Calculated properties

SiO2(0001) [R-3m]; r2SCAN; surface energy σ: 0.0 J m-2 [measured: SiO2 (phase not stated): mean surface energy 0.307 J/m² (silica)]
Hf7B10N2 [P-6m2]; PBEsol; average volume per atom: 10 A^3/atom
niobium molybdenum oxide (Nb2Mo2O11) [P-1]; r2SCAN; incompressibility: 131 GPa
barium bismuth oxide (Ba4Bi6O19) [I23]; r2SCAN; crystallographic density D_x: 7.24 g cm⁻³; energy relative to competing phases: 11 meV/atom; E_coh: 4.23 eV/atom
ThPa3NbV4Si3O28 [P1]; r²SCAN+U; ΔE_f: -3.1 eV/atom
Na2LiY2B3N6 [Pn-3m]; PBEsol, at the ground state's structure; estimated E_C − E_5d(Ce³⁺): 0.07 eV
Pt-Ag-Hg compound Pt2AgHg2 [R-3m]; PBEsol; ΔE_f: 0.1 eV/atom
Na4ZnWN4 [I222]; derived from HSE06, and from the study of doping limits (r²SCAN, against HSE06's band edges); separation of the n-type and p-type Fermi-level pinning energies: 1.48 eV
hafnium zirconium tungsten carbide (HfZr2WC4) [P6_3/mmc], (10-10) surface; r2SCAN; work function φ: 3.8 eV
hafnium palladium telluride (Hf3Pd2Te) [I4/mmm]; r2SCAN (remark: the magnetic order is undecided); largest atom-resolved magnetic moment: 0.31 μ_B; magnetic polarization J: 0.00 T; absolute spin polarisation at the Fermi level: 0.00 %; energy of the lowest non-ferromagnetic order relative to the ferromagnetic state: -11 meV per magnetic atom
Ni4AgBi5 [Cmcm], (100) surface, no spin; r²SCAN+rVV10; surface energy σ: 0.8 J m-2
TlMo(PO4)3(10-11) [R-3]; r2SCAN (remark: may be polar); surface energy σ: 0.9 J m-2
Pt-Cu compound Pt4Cu5 [I4/mmm]; r2SCAN; average volume per atom: 13 A^3/atom
Mg-Mn-In compound Mg14MnIn [P-6m2]; r2SCAN; net magnetization: 0.2 μB per atom
HfTiCN(01-18) [R-3m]; r2SCAN (remark: on (01−18), N next to Hf, H to C and Hf); r2SCAN activation energy for dissociation of adsorbed NH3: 0.81 eV; r2SCAN TS energy for NH3 dissociation relative to the gas-phase molecule and clean surface: -0.12 eV
aluminum rhodium sulfide (Al3RhS6) [R3]; r2SCAN; incompressibility: 114 GPa
BaSe3S4 [P3]; PBEsol; ⟨γ⟩_Wulff: 0.10 J m-2; flatness of the Wulff polyhedron: 1; formation energy of a 5-nanometer particle: -0.484 eV/atom
niobium telluride (NbTe2) [P6_3/mmc]; r²SCAN+rVV10 (remark: the magnetic order is undecided); net magnetization: 0.3 μB per atom
SnSi7 [Cmcm]; r²SCAN+rVV10; net magnetization: 0.0 μB per atom
HfW2O8 [P213]; PBEsol; net magnetization: 0.0 μB per atom
CrB-type ZrAl [Cmcm], (100) surface; r2SCAN; surface energy σ: 1.9 J m-2
nickel gallium germanide (Ni4Ga2Ge5) [R-3m], (11-20) surface, non-spin-polarized; PBEsol; surface energy σ: 1.0 J m-2
Hg26SiCS26 [F-43m], no spin; HSEsol; crystallographic density D_x: 7.59 g cm⁻³
lanthanum oxide (La2O3) [R-3c]; r2SCAN; net magnetization: 0.0 μB per atom